Task: estimate the HSEsol result for PtSbSe(010) surface (Pmn21, orthorhombic) (5.2 Å film) (remark: doubtful: it includes the strain energy of another functional's geometry).
Answer: surface energy γ 1.34 J m⁻²

Q: What does HSEsol give for MnFeSi(10-10) surface (P-62m, hexagonal) (16.4 Å film) (remark: doubtful: it includes the strain energy of another functional's geometry)?
A: The surface energy γ is 2.21 J m⁻².

Q: What does N12-SX give for the (11-20) surface of BaSrPdGa (R3m) (4.4 Å film) (remark: doubtful: it includes the strain energy of another functional's geometry)?
A: The surface energy γ is 0.58 J m⁻².

Q: What does HSE06 give for Hf2TiCrC4(010) surface (C2/m, monoclinic) (6.3 Å film) (remark: doubtful: it includes the strain energy of another functional's geometry)?
A: The surface energy γ is 3.42 J m⁻².

Q: What does PBEsol give for Ni8Sb(001) surface (I4/mmm, tetragonal) (3.6 Å film)?
A: The surface energy γ is 2.15 J m⁻².

Q: What does PBEsol give for the (100) surface of MgNiSn2 (Cmmm) (4.6 Å film)?
A: The surface energy γ is 0.88 J m⁻².

Task: estimate the LDA result for the (11-20) surface of Ti2SnN (R3m) (7.7 Å film) (remark: doubtful: it includes the strain energy of another functional's geometry).
Answer: surface energy γ 1.86 J m⁻²

Q: What does EAM (force field) give for the (100) surface of TiTaCu (P4/nmm) (4.8 Å film)?
A: The surface energy γ is 1.87 J m⁻².

Task: estimate the HSE06 result for NbPd2Al3(101) surface (P4/mmm, tetragonal) (14.1 Å film) (remark: doubtful: it includes the strain energy of another functional's geometry).
Answer: surface energy γ 1.90 J m⁻²

Task: estimate the MS-PBEl result for Ca2MgO3(010) surface (Immm, orthorhombic) (11.6 Å film) (remark: doubtful: it includes the strain energy of another functional's geometry).
Answer: surface energy γ 0.56 J m⁻²

Q: What does PET-OMat-S (machine-learned potential) give for the (110) surface of Rh8Sn (I4/mmm) (11.5 Å film)?
A: The surface energy γ is 2.34 J m⁻².

Task: estimate the HSE06 result for TiMo2RuN4(11-20) surface (P-3m1, trigonal) (7.1 Å film) (remark: doubtful: it includes the strain energy of another functional's geometry).
Answer: surface energy γ 2.31 J m⁻²

Q: What does r2SCAN+rVV10 give for Ta2TiO6(001) surface (P42/mnm, tetragonal) (13.3 Å film) (remark: doubtful: it includes the strain energy of another functional's geometry)?
A: The surface energy γ is 1.83 J m⁻².

Q: What does r2SCAN give for the (110) surface of RhCu5 (P4/mmm) (5.5 Å film)?
A: The surface energy γ is 1.87 J m⁻².

Task: estimate the r2SCAN result for ZrAg4(110) surface (I4/m, tetragonal) (4.6 Å film).
Answer: surface energy γ 1.22 J m⁻²

Q: What does HSE06 give for CuNi3Sn2Sb(010) surface (Cm, monoclinic) (6.0 Å film) (remark: doubtful: it includes the strain energy of another functional's geometry)?
A: The surface energy γ is 1.28 J m⁻².

Task: estimate the HSE06 result for CsAc2F7(100) surface (Cmmm, orthorhombic) (11.6 Å film).
Answer: surface energy γ 0.33 J m⁻²

Q: What does r2SCAN give for the (001) surface of YbNiGa (Pnma) (7.3 Å film)?
A: The surface energy γ is 1.39 J m⁻².

Task: estimate the HSEsol result for the (100) surface of LiSrBi (Pnma) (8.1 Å film) (remark: doubtful: it includes the strain energy of another functional's geometry).
Answer: surface energy γ 0.79 J m⁻²

Task: estimate the r2SCAN+rVV10 result for NiPbF6(10-10) surface (R-3, rhombohedral) (6.0 Å film) (remark: doubtful: it includes the strain energy of another functional's geometry).
Answer: surface energy γ 0.71 J m⁻²

Q: What does vdW-DF3-opt2 give for Ti2RuAl3(10-10) surface (P63/mmc, hexagonal) (4.4 Å film) (remark: doubtful: it includes the strain energy of another functional's geometry)?
A: The surface energy γ is 1.76 J m⁻².

Task: estimate the r2SCAN result for the (11-20) surface of KCuTe (P-6m2) (19.7 Å film).
Answer: surface energy γ 0.38 J m⁻²

Task: estimate the r2SCAN result for RuCo2Ni2(100) surface (C2/m, monoclinic) (10.8 Å film) (remark: doubtful: it includes the strain energy of another functional's geometry).
Answer: surface energy γ 2.48 J m⁻²

Task: estimate the SevenNet-l3i5 (machine-learned potential) result for the (100) surface of Nb5Au (Cmmm) (4.6 Å film).
Answer: surface energy γ 1.48 J m⁻²

Q: What does r2SCAN give for MgScAu2Si2(11-20) surface (P-6m2, hexagonal) (4.2 Å film)?
A: The surface energy γ is 1.34 J m⁻².

Q: What does MS-PBEl give for Ca2LaY(110) surface (P4mm, tetragonal) (7.9 Å film) (remark: doubtful: it includes the strain energy of another functional's geometry)?
A: The surface energy γ is 0.62 J m⁻².

Q: What does WC give for LiMgCl2Br(010) surface (P21/m, monoclinic) (7.5 Å film) (remark: doubtful: it includes the strain energy of another functional's geometry)?
A: The surface energy γ is 0.36 J m⁻².

Q: What does PET-MAD-S 1.6 (machine-learned potential) give for the (10-10) surface of MgLaPd (P-62m) (6.6 Å film)?
A: The surface energy γ is 1.10 J m⁻².

Task: estimate the PET-OMAD-S+D3(BJ) (machine-learned potential) result for BaCuAs(001) surface (P213, cubic) (6.6 Å film).
Answer: surface energy γ 1.00 J m⁻²

Task: estimate the r2SCAN result for ScPdAu4(010) surface (C2/m, monoclinic) (17.3 Å film).
Answer: surface energy γ 1.20 J m⁻²

Q: What does HSE06 give for the (100) surface of In4AlPSb4 (Imm2) (8.9 Å film)?
A: The surface energy γ is 0.41 J m⁻².

Task: estimate the PBEsol result for YNiAl4Ge2(11-20) surface (R-3m, rhombohedral) (8.1 Å film).
Answer: surface energy γ 1.41 J m⁻²